Computed values

IrZnIn [Imma] by r²SCAN -> mean atomic volume 19.2 Å3/atom
Ba2Ge3 [#44] by r²SCAN -> minimum Ge–Ge interatomic distance 2.45 Å, NN Ba–Ge separation 3.42 Å
PtS2 [Pbca] by r²SCAN+rVV10 shifted to the HSE06 gap -> calculated energy difference ΔE (absorption onset minus band gap) 0.78 eV, threshold energy for direct absorption of 10 per micrometer 3.01 eV, 589 nm absorption coefficient due to k-conserving transitions 0.00 per μm, ideal solar conversion efficiency of a 0.5 micron thick PV cell without phonon-assisted absorption 7.2 %
BaHfIr [P4/nmm] by r²SCAN -> L* value 75, a* 2, b* 10, CIELAB chroma 10
WMo2Cr [#123] by r²SCAN -> imaginary part of the dielectric constant due to interband transitions at 0.5 eV 70, imaginary part of the dielectric constant due to interband transitions at 0.75 eV 101, imaginary part of the dielectric constant due to interband transitions at 1 eV 50, imaginary part of the dielectric constant due to interband transitions at 1.25 eV 35, imaginary part of the dielectric constant due to interband transitions at 1.5 eV 30, imaginary part of the dielectric constant due to interband transitions at 2 eV 30
CsLaZnTe3 [Cmcm] by r²SCAN+rVV10 -> hole effective mass along the a axis 0.26 m_e, b-axis hole effective mass 2.3 m_e, effective mass of holes in the c direction 5.0 m_e
CsZnSnCl5 [#15] by r²SCAN+rVV10 -> cesium 5p occupation number per atom 6.0, occupied Cs 5p band center relative to the valence band maximum -7.36 eV, zinc 3d occupation number per atom 10, occupied Zn 3d band center relative to the valence band maximum -6.34 eV, tin 5s occupation number per atom 1.9, occupied Sn 5s band center relative to the valence band maximum -4.76 eV
LaSc2Au4Zn [R-3m] by r²SCAN -> plasma frequency 3.33 eV, RMS Fermi velocity 3.93 ×10⁵ m/s, ρλ 18.7 ×10⁻¹⁶ Ω m², minimum plasma frequency 3.19 eV, Drude plasma energy (maximum over directions) 3.59 eV, resistivity–mean free path product along the best axis 17.0 ×10⁻¹⁶ Ω m²
LaScGa2 [Amm2] by r²SCAN -> minimum Ga–Ga interatomic distance 2.57 Å, NN Sc–Ga separation 2.97 Å, NN La–Ga separation 3.10 Å
Cs2AgAlSb2 [#72] by r²SCAN+rVV10 -> electron density-of-states effective mass 0.51 m_e, effective density of states in the conduction band at 300 K 9.2e+18 cm⁻³, energy of the next conduction band above the lowest one 0.97 eV, effective hole mass 0.50 m_e, hole density-of-states effective mass 0.71 m_e, effective DOS Nv (T = 300 K) 1.5e+19 cm⁻³
Fe2PaWO8 [I-4m2] by r²SCAN+U -> VB1–VB2 splitting in the spin channel of the VBM 0.61 eV
Zr6PdGe2 [#189] by r²SCAN -> worst-axis ρ0λ 35.5 ×10⁻¹⁶ Ω m²